First-principles data

Within hybrid DFT (HSE06), RbSnP (rubidium tin phosphide) (space group R3m, rhombohedral) is found to have a formation enthalpy of -0.33 eV atom⁻¹.
Within DFT (r2SCAN), NaLaVO₄ (sodium lanthanum vanadium oxide) (space group P4/nmm, tetragonal) (remark: not the ground state) is found to have a ρ of 5.126 g/cm^3, an average nearest-neighbour interatomic distance of 2.044 Å, a lattice parameter a of 3.766 Å, a c-axis lattice parameter of 12.64 Å and an average distance from the V site to its 5 nearest neighbors of 1.881 Å.
WC-type niobium mononitride (space group P6̄m2, hexagonal) (at 5 GPa) was studied in TM, where its calculated energy band gap equals 0.00 eV. As measured, NbN (δ, cubic, Fm-3m) at ambient pressure has a band gap of 0 eV (a metal, no gap).
Within optB88-vdW, intermetallic ZrGaAl₂ (space group I4/mmm, tetragonal) (remark: without LO-TO splitting) is found to have an ω_max(Γ) of 269 cm^-1.
Within PET-OMat-S (machine-learned potential), KLiZnSe₂ (potassium lithium zinc selenide) (space group I4̄m2, tetragonal) is found to have a B_0 of 28 GPa.
Within LDA (VWN), HfMoS₃Te (space group P3m1, trigonal) (at 2 GPa) is found to have an average DOS within approximately ±0.2 eV of the Fermi level of 0.634 states/eV per atom.
Within DFT (r2SCAN), Au2AgCu (space group P4/mmm) is found to have a ρλ perpendicular to the c-axis of 7.861 10⁻¹⁶ Ω m² and a ρ_0λ along c of 11.41 10⁻¹⁶ Ω m².
BaRh2Zn (space group C2/m) was studied in MS-PBEl, where its calculated energy band gap equals 0.00 eV.